DFT results

Mo₅Ge₃ (space group P6₃/mcm) by B3LYP => spin magnetic moment of Mo 0.50 μB
monoclinic molybdenum(IV) oxide by PBE+D3 => spin magnetic moment of Mo 0.00 μB
dimolybdenum nitride (Mo₂N) (space group I4₁/amd) by vdW-DF-cx => spin magnetic moment of Mo 0.00 μB
Mo2S3 (space group P21/m) by PBE0 => spin magnetic moment of Mo 0.17 μB
cubic GaMo₄S₈ by revPBE+D3 => spin magnetic moment of Mo 0.15 μB